Computed values

When the (110) surface of MnAu2Sn6 (Immm) (11.1 Å film) is calculated with MACE-MPA-0 (machine-learned potential), the surface formation energy is 0.43 J/m2.
We ran MACE-MPA-0 (machine-learned potential) on the (110) face of Mo$_{4}$Nb (I4/m, no. 87) (15.0 Å film) and found that its surface formation energy is 3.17 J/m2.